Simulation summary

GaMgS₄Sn (Imma, No. 74), recoil-free γ-ray resonance absorption by tin-119 by r²SCAN => isomer shift against CaSnO3 or SnO2 (Sn) 2.56 mm/s, quadrupole splitting (Sn) 0.15 mm/s, field gradient Vzz (Sn) -1.75 ×10²¹ V/m², field gradient's asymmetry (Sn) 0.36
Br₆HgRb₂Sn (R3̄, No. 148), recoil-free γ-ray resonance absorption by tin-119 by r²SCAN+rVV10 => isomer shift against CaSnO3 or SnO2 (Sn) 3.96 mm/s, quadrupole splitting (Sn) -0.11 mm/s, field gradient Vzz (Sn) 1.37 ×10²¹ V/m², field gradient's asymmetry (Sn) 0.00
AgAu₆Sn (Amm2, No. 38), recoil-free γ-ray resonance absorption by tin-119 by r²SCAN => isomer shift against CaSnO3 or SnO2 (Sn) 2.02 mm/s, quadrupole splitting (Sn) -0.12 mm/s, field gradient Vzz (Sn) 1.46 ×10²¹ V/m², field gradient's asymmetry (Sn) 0.28
Co₂SnY₅ (I4/mcm, No. 140), recoil-free γ-ray resonance absorption by tin-119 by r²SCAN => isomer shift against CaSnO3 or SnO2 (Sn) 1.73 mm/s, quadrupole splitting (Sn) -0.20 mm/s, field gradient Vzz (Sn) 2.38 ×10²¹ V/m², field gradient's asymmetry (Sn) 0.45
CeNa₃S₆Sn₂ (C2/m, No. 12), recoil-free γ-ray resonance absorption by tin-119 by r²SCAN => isomer shift against CaSnO3 or SnO2 (Sn) 3.16 mm/s, quadrupole splitting (Sn) -0.05 mm/s, field gradient Vzz (Sn) 0.61 ×10²¹ V/m², field gradient's asymmetry (Sn) 0.11
PdSnTm (Pnma, No. 62), recoil-free γ-ray resonance absorption by tin-119 by r²SCAN => isomer shift against CaSnO3 or SnO2 (Sn) 1.63 mm/s, quadrupole splitting (Sn) -1.00 mm/s, field gradient Vzz (Sn) 12.1 ×10²¹ V/m², field gradient's asymmetry (Sn) 0.03
CrSn2F6 (C2/c), 119Sn Mössbauer spectrum by r²SCAN+rVV10 => isomer shift against CaSnO3 or SnO2 (Sn) 3.49 mm/s, quadrupole splitting (Sn) 1.78 mm/s, field gradient Vzz (Sn) -21.1 ×10²¹ V/m², field gradient's asymmetry (Sn) 0.31
Mg₃SnZn₂ (P4/mmm, No. 123), recoil-free γ-ray resonance absorption by tin-119 by r²SCAN => isomer shift against CaSnO3 or SnO2 (Sn) 2.50 mm/s, quadrupole splitting (Sn) 0.49 mm/s, field gradient Vzz (Sn) -5.87 ×10²¹ V/m², field gradient's asymmetry (Sn) 0.00
BaO₆RuSn (P3̄1c, No. 163), recoil-free γ-ray resonance absorption by tin-119 by r²SCAN => isomer shift against CaSnO3 or SnO2 (Sn) 0.32 mm/s, quadrupole splitting (Sn) -0.87 mm/s, field gradient Vzz (Sn) 10.4 ×10²¹ V/m², field gradient's asymmetry (Sn) 0.22
O₈SiSn₆ (F4̄3m, No. 216), recoil-free γ-ray resonance absorption by tin-119 by r²SCAN => isomer shift against CaSnO3 or SnO2 (Sn) 2.96 mm/s, quadrupole splitting (Sn) 2.75 mm/s, field gradient Vzz (Sn) -30.5 ×10²¹ V/m², field gradient's asymmetry (Sn) 0.75
Hf₂ScSn₂ (P4/mbm, No. 127), recoil-free γ-ray resonance absorption by tin-119 by r²SCAN => isomer shift against CaSnO3 or SnO2 (Sn) 1.69 mm/s, quadrupole splitting (Sn) -0.69 mm/s, field gradient Vzz (Sn) 8.29 ×10²¹ V/m², field gradient's asymmetry (Sn) 0.15
Au₃Mg₈Sn₂ (Cmmm, No. 65), recoil-free γ-ray resonance absorption by tin-119 by r²SCAN => isomer shift against CaSnO3 or SnO2 (Sn) 1.93 mm/s, quadrupole splitting (Sn) -0.77 mm/s, field gradient Vzz (Sn) 9.31 ×10²¹ V/m², field gradient's asymmetry (Sn) 0.06
AlPd₅Sn (P4/mmm, No. 123), recoil-free γ-ray resonance absorption by tin-119 by r²SCAN => isomer shift against CaSnO3 or SnO2 (Sn) 1.59 mm/s, quadrupole splitting (Sn) 0.25 mm/s, field gradient Vzz (Sn) -3.07 ×10²¹ V/m², field gradient's asymmetry (Sn) 0.00
FePtSn₂Ta₂ (I4̄2d, No. 122), recoil-free γ-ray resonance absorption by tin-119 by r²SCAN => isomer shift against CaSnO3 or SnO2 (Sn) 1.36 mm/s, quadrupole splitting (Sn) 0.46 mm/s, field gradient Vzz (Sn) -4.86 ×10²¹ V/m², field gradient's asymmetry (Sn) 0.93
Ga₆Sn₂Zn (C2/m, No. 12), recoil-free γ-ray resonance absorption by tin-119 by r²SCAN => isomer shift against CaSnO3 or SnO2 (Sn) 2.26 mm/s, quadrupole splitting (Sn) 0.36 mm/s, field gradient Vzz (Sn) -4.36 ×10²¹ V/m², field gradient's asymmetry (Sn) 0.10
Cu4Au4Sn (I4/m), 119Sn Mössbauer spectrum by r²SCAN => isomer shift against CaSnO3 or SnO2 (Sn) 2.33 mm/s, quadrupole splitting (Sn) 0.12 mm/s, field gradient Vzz (Sn) -1.45 ×10²¹ V/m², field gradient's asymmetry (Sn) 0.00